[r²SCAN+rVV10] NaGd2O2 in I4/mmm, tetragonal: bulk elastic modulus = 29 GPa
[r2SCAN] TiGa3 in Pm-3m, cubic: density = 6.92 g/cm^3, cohesion energy = 3.63 eV/atom, N(E_F) = 0.564 per eV per atom
[r2SCAN] Rb12BaY13SbS25 in R3, rhombohedral: average volume per atom = 28 Å^3/atom
[r2SCAN] Y15Ga3TeS11 in P1, (122) surface (remark: on the first side of (122), with the saddle 0.15 eV below the gas): r2SCAN NH3(g) dissociative chemisorption barrier = 0.00 eV
[PBEsol] Sc6GeS5 in P6_322, hexagonal: average volume per atom = 18 Å^3/atom
[HSE06] Dy2MgGeO6 in P2_1/c, monoclinic (remark: 4f moments left out): net magnetic moment μ = 0.0 μB/atom
[HSEsol] CaScAl3O7 in P-1, triclinic: heat of formation = -3.3 eV/atom
[RPBE] (010)-oriented NiPbGe surface in Cmcm, orthorhombic: DFT (RPBE) adsorption energy for C* = 3.99 eV, E_ads of CH3 (RPBE) = 1.34 eV, RPBE ΔΔE_ads (C − CH3) = 2.65 eV